We ran DFT-r2SCAN on an In atom (bonded to 4 O; to 5 O without the defect; 2.83 Å from the defect) at an O vacancy holding one H (charge +1; as H on metal; the missing O was bonded to 3 In and 1 Zn; nearest metals In at 1.8 Å, In at 2.5 Å, In at 2.8 Å, In at 2.9 Å and Zn at 3.0 Å) in low-density a-InGaZnO4 (ρ = 5.53 g/cm³) (remark: not checked against measurements; a learned potential made the glass; without the cell's charged background, about 0.2 eV higher per unit of positive charge; with the core hole its sign may differ) and found that its initial-state In 1s binding-energy shift (relative to its element's mean in the defect-free film) is 0.18 eV and its initial-state In 1s binding-energy shift (relative to the same atom without the defect) is 0.10 eV.

We ran harmonic transition-state theory on r2SCAN+rVV10//rev-vdW-DF2 on the reaction Rh(Cp)* → Rh* + (Cp)* on Si-terminated MnP-type RhSi(011) (axes b < a < c) (remark: the same calculation in rev-vdW-DF2 missed its lab check on barriers; DFT didn't follow the whole path) and found that its log10 of the forward rate constant in s⁻¹ (200 °C) is -8.2, its log10 of the forward rate constant in s⁻¹ (300 °C) is -4.7, its log10 of the forward rate constant in s⁻¹ (400 °C) is -2.2 and its log10 of the backward rate constant in s⁻¹ (300 °C, per site at unit coverages) is 8.0.

We ran detailed balance with unit sticking on rev-vdW-DF2 on SiBr3CH3 adsorbed on Si-terminated tetragonal WSi2(112) (remark: this method missed its lab check on binding energies) and found that its log10 of the desorption rate constant in s⁻¹ (200 °C) is 12.0, its log10 of the desorption rate constant in s⁻¹ (300 °C) is 12.7 and its log10 of the desorption rate constant in s⁻¹ (400 °C) is 13.2.

We ran optB88-vdW//r2SCAN+rVV10 on the reaction O-H* + AlMe2(OiPr) → O-AlMe(OiPr)* + CH4 (AlMe2(OiPr) = isopropoxodimethylaluminium) on amorphous HfO2 with 6.7 OH per nm² (1.19 nm² cell) (remark: not checked against measurements; one patch of a glass that a learned potential made) and found that its reaction energy (from the separated reactants to the adsorbed products) is -3.44 eV, its reaction energy (from the separated reactants to the separated products) is -3.11 eV, its reaction energy (from the separated reactants to the separated products, with the surface annealed) is -3.41 eV and its desorption energy of the gaseous product is 0.33 eV.

When one Ir atom on free-standing monolayer h-BN with a 21.8° tilt boundary of pentagons and heptagons, with B-B bonds (at the transition state for passing through) is calculated with r2SCAN+rVV10, the deformation energy of the sheet is 8.00 eV.

When interstitial H near the interface of amorphous HfO2 on amorphous In2O3 (1.7 Å into the amorphous In2O3 from interface 2, bonded to 1 O at charge +1, bonded to 2 In at charge -1) is calculated with DFT-HSE06 (remark: one site in one model), the net spin moment (charge state +1) is 0.00 μB, the length of the H atom's shortest bond, to O (charge state +1) is 0.994 Å and the intrinsic atomic orbital (IAO) charge of the H atom (charge state +1) is 0.36 e.

We ran r2SCAN+rVV10 on (3-aminopropyl)triethoxysilane adsorbed on TiN(111), with a full layer of O in the places of the next N (undissociated, 0.68 molecules/nm²) (remark: not checked against measurements; an idealized termination; a bond of the surface opens) and found that its adsorption energy (negative if bound) is -1.89 eV.

When Y/Ta co-substituted ZrO2 (monoclinic, P21/c) with cation fractions of 6.25% and 6.25%, respectively (epitaxially strained to the (001) plane of the polar phase at 0% biaxial strain, in its own lowest-energy orientation, single Zr28Y2Ta2O64 SQS) is calculated with r2SCAN+rVV10 (remark: not checked against measurements), the calculated band gap (counting any defect levels) is 4.10 eV.

When the etch step (*O)2SiF2 + CHF3(g) → (*O)SiF3 + *OCHF2 (CHF3 breaking the Si-O back bond; once the site has reacted with 1 HF) on hydroxylated (101) face of α-cristobalite (SiO2) bearing 4.9 Q³ silanols per nm² (periodic slab with a lateral area of 1.63 nm²) is calculated with r2SCAN+rVV10, the change in the cell's outward dipole (with the products adsorbed, from the surface before the step) is 0.04 e Å.

When a lone Cu adatom on Cu(111) capped with one pseudomorphic Rh monolayer is calculated with DFT-PBEsol (remark: the added element's arrangement is assumed), the distance to the nearest Rh atom (at its lowest site) is 2.46 Å, the height above the clean surface's outermost atom (at its lowest site) is 1.98 Å, the Bader charge (at its lowest site) is 0.26 e, the magnitude of its Hirshfeld spin moment (at its lowest site) is 0.00 μB and the energy in the hcp hollow less that in the fcc hollow is 0.000 eV.

We ran r2SCAN + SOC + a Boltzmann size-effect model on tetragonal CaAg2Ge2 (space group I4/mmm, #139) (monocrystalline, zero surface specularity, mean over crystallographic orientations) (remark: not checked against measurements; its bulk resistivity comes from a calculation that missed its lab check) and found that its thin-film resistivity at 295 K (5 nm thick) is 27.4 μΩ cm, its thin-film resistivity at 295 K (10 nm thick) is 20.0 μΩ cm, its thin-film resistivity at 295 K (20 nm thick) is 16.0 μΩ cm and its thin-film resistivity at 295 K (50 nm thick) is 13.5 μΩ cm.

When the reaction Al* + 3 F* + 3 SiI4(g) → Al vacancy + AlI3(g) + 3 SiFI3(g) at a top Al atom (originally bonded to 3 O and 3 F) on fluorine-passivated α-Al2O3(0001) with 15.3 fluorine atoms per nm² (lateral cell area of 1.37 nm²) is calculated with ωB97M-V//r2SCAN+rVV10 (remark: r2SCAN+rVV10 missed its lab check on which materials etch), the overall reaction energy per atom removed is 3.91 eV.

When Ni(acac) adsorbed on Ni/Si-terminated NiSi(010) (axes b < a < c) (acac: acetylacetonate) is calculated with rev-vdW-DF2, the C-O bond length within the adsorbate is 1.42 Å and the Ni-O bond length within the adsorbate is 2.17 Å.

When a C atom (bonded to 3 H and C) of intact adsorbed acetylacetone (enol) on bare RuAl(110) (coverage 1.00 per nm²) is calculated with r2SCAN+rVV10, the shortest bond length C-H is 1.09 Å, the longest bond length C-H is 1.12 Å, the bond length C-C is 1.50 Å and the height above the adsorbate-free surface's top heavy atom is 2.7 Å.

When As_B in monoclinic Al7BN8 (space group Cm, #8) (ordered alloy) is calculated with DFT-r2SCAN (remark: this charge state isn't settled), the Bader charge of the As atom (defect charge -4) is -0.82 e.

We ran r2SCAN+rVV10 on the 180° domain boundary on (21-30) in wurtzite CuBr (an IDB* broken by a kink at every 2.5 cells, which steps forward by shifting these kinks along, with both directions across the polar axis strained by +3%) (remark: this method missed its lab check) and found that its expansion across the wall is -4 pm.